crystal, space group, functional, result
triclinic N40 Pt1 Si29, P1, r²SCAN, calculated energy gap 0.76 eV
orthorhombic Ge3 Pt2, Pnma, r²SCAN, formation energy -0.41 eV/atom